First-principles data

L11 CoPt (11-20), 6.7 Å film by SevenNet-0 (machine-learned potential) -> surface energy γ 2.15 J/m^2
trigonal As2Ga3Sb (11-20) (P3m1), 6.2 Å film by PET-OMAD-S (machine-learned potential) -> surface energy γ 0.57 J/m^2
orthorhombic Al4As5Ga (100) (Imm2), 6.1 Å film by MACE-MPA-0 (machine-learned potential) -> surface energy γ 0.64 J/m^2
trirutile iron(II) tantalate (100), 7.2 Å film by GGA-PBEsol -> surface energy γ 1.13 J/m^2
trigonal CrMo3N4 (10-10) (P-3m1), 12.3 Å film by GGA-PBE (remark: doubtful) -> surface energy γ 1.94 J/m^2
monoclinic Hg2Mg (001) (C2/m), 20.3 Å film by r²SCAN (remark: doubtful: it includes the strain energy of another functional's geometry) -> surface energy γ 0.62 J/m^2
monoclinic AlBiO3 (001) (C2/m), 13.5 Å film by PET-MAD-S 1.6+D3(BJ) (machine-learned potential) -> surface energy γ 0.64 J/m^2
Th2S3-type titanium(III) oxide (001), 4.1 Å film by GGA-PBEsol (remark: doubtful: it includes the strain energy of another functional's geometry) -> surface energy γ 1.90 J/m^2
Si3CGe2 (P3m1), (11-20) surface, 7.2 Å film by DFT-LDA -> surface energy γ 0.80 J/m^2
orthorhombic NbV (100) (Cmmm), 4.8 Å film by GGA-PBE -> surface energy γ 2.25 J/m^2
rhombohedral As4In5P (11-20) (R3m), 8.6 Å film by rev-vdW-DF2 (remark: doubtful: it includes the strain energy of another functional's geometry) -> surface energy γ 0.59 J/m^2
LiNbO3-type lithium tantalate (11-20), 7.7 Å film by GGA-PBE (remark: doubtful: it includes the strain energy of another functional's geometry) -> surface energy γ 1.32 J/m^2
CdCu2 (I4/mmm), (110) surface, 6.5 Å film by PET-MAD-S 1.6 (machine-learned potential) -> surface energy γ 1.17 J/m^2
L12 Ir3Ta (111) (Pm-3m), 6.8 Å film by optB88-vdW (remark: doubtful: it includes the strain energy of another functional's geometry) -> surface energy γ 3.15 J/m^2
TaMoN2 (P3m1), (11-20) surface, 7.7 Å film by GGA-PBE (remark: doubtful: it includes the strain energy of another functional's geometry) -> surface energy γ 1.19 J/m^2
trigonal Co2NiSi4Ti2 (11-20) (P3m1), 7.5 Å film by GGA-PBE (remark: doubtful: it includes the strain energy of another functional's geometry) -> surface energy γ 1.70 J/m^2